reaction NH* + O* → OH* + N* on Si-terminated C49-TiSi2(021) (axes a < c < b); rev-vdW-DF2 (remark: the barrier may be too low, as DFT didn't follow the whole path); TS N···H distance (bond cleavage): 1.45 Å; H–O distance in the transition state, forming bond: 1.11 Å; modulus of the imaginary harmonic frequency of the transition structure on a rigid slab: 614 cm⁻¹; transition-state net Bader charge of the adsorbate: -2.55 e; zero-point vibrational energy correction to the forward reaction barrier: -0.11 eV